DFT results

| Crystal | Symmetry | Case | Method | Remark | Mean outward relaxation of the nearest neighbours around the defect [Å] | Maximum host-atom displacement [Å] |
|---|---|---|---|---|---|---|
| AlCuAg2 | P2/m | V_Cu (q = 0), 32-atom cell | r²SCAN | - | 0.011 | 0.166 |
| AuYBa2O6 | Fm-3m | Y_Au (q = 0), 40-atom cell | r²SCAN | - | 0.121 | 0.409 |
| W14TiHf | Cmmm | V_W (q = 0) (site 5 of 6), 32-atom cell | r²SCAN | - | -0.033 | 0.040 |
| Mg2CuTeO6 | P1 | neutral O vacancy (site 6 of 6), 30-atom cell | r²SCAN | - | 0.079 | 0.637 |
| In2Ir3Zr2 | R-3m | V_Ir (q = 0) (11-fold site), 28-atom cell | r²SCAN | - | -0.026 | 0.113 |
| NiMoTi4 | P4/mmm | V_Ni (q = 0), 24-atom cell | r²SCAN | - | -0.044 | 0.079 |
| Ga5InMg6 | C2/m | V_Ga (q = 0) (site 3 of 3), 24-atom cell | r²SCAN | - | -0.001 | 0.217 |
| VP2O7 | P1 | Vac_O (q = 0) (site 1 of 4), 40-atom cell | HSE06 | - | 0.846 | 0.846 |
| Al3CuY3Ge2 | P31m | Al_Ge (q = 0), 27-atom cell | r²SCAN | - | 0.001 | 0.044 |
| CoIrZr2 | R-3m | V_Zr (q = 0), 32-atom cell | r²SCAN | - | 0.129 | 0.161 |
| Cu6Pt5 | P1 | Cu_Pt (q = 0) (site 4 of 5), 33-atom cell | r²SCAN | - | -0.034 | 0.073 |
| InMnHfS3 | Cmcm | V_S (q = 0) (4-fold site), 36-atom cell | r²SCAN | not the ground state | 0.212 | 0.273 |
| BiLa14Mg | P4/mmm | Bi_La (q = 0) (site 4 of 5), 32-atom cell | r²SCAN | - | -0.091 | 0.136 |
| Cs3MnO3 | P1 | neutral O vacancy (site 3 of 3), 28-atom cell | HSE06 | - | 0.180 | 0.257 |
| Zn8ScMg3 | P3m1 | V_Mg (q = 0) (next to 4 Mg and 12 Zn), 36-atom cell | r²SCAN | - | -0.033 | 0.182 |
| CdMgRb2F6 | P4/mmm | V_Cd (q = 0), 40-atom cell | r²SCAN | - | 0.124 | 0.181 |